Calculated properties

Within r2SCAN+D3(BJ), C2F6O (#11) is found to have a calculated minimum direct band gap of 4.138 eV.

Within DFT (PBEsol), La2RhCd4Ge2 (#139) (remark: without LO-TO splitting) is found to have a top zone-centre optical mode of 200 1/cm.

Pb6CdSnSe8 (#10) was studied in DFT (PBEsol), where its atomic volume equals 27.2 Å3/atom.

Within GFN1-xTB (tight binding), TaNb2WS8 (#187) (remark: doubtful: it relaxed to a cell whose proportions differ from the given one's by over 8%; without LO-TO splitting) is found to have a top zone-centre optical mode of 435 1/cm.

Within DFT (PBEsol), Co4Pd5PtNi2 (#1) (P1 order with 25% unlike pairs) is found to have a net magnetic moment μ of 0.90 μB/atom.

NiAg5In4 (#12) was studied in hybrid DFT (HSE06), where its density of electronic states g(E) within roughly 0.2 eV on either side of the Fermi level equals 0.353 states/eV per atom.

Within HSE12s, CaYLi2In2 (#164) is found to have a density of electronic states g(E) within roughly 0.2 eV on either side of the Fermi level of 0.507 states/eV per atom.

MgAuBi (#194) was studied in DFT (PBEsol), where its atomic volume equals 22.5 Å3/atom.

C6H12S2 (#2) was studied in HSE06+D3, where its mass density equals 1.205 g/cm^3, its mean nearest-neighbor separation equals 1.170 Å, its lattice constant a equals 4.569 Å, its unit-cell edge length b equals 9.529 Å, its lattice constant c equals 10.31 Å and its mean distance between the S site and its first-shell neighbors equals 1.711 Å.

Pd4AuCuSn4 (#6) was studied in r2SCAN+rVV10, where its atomic volume equals 18.7 Å3/atom.

Rb2MgIBr3 (#71) (at 1.5 GPa) was studied in hybrid DFT (HSE06), where its calculated Eg equals 4.55 eV.

Within HSE06@PBE, ordered Hf0.5Zr0.5SnS4 (#12) (+2.4% biaxial strain in the (001) plane) is found to have a calculated Eg of 0.96 eV.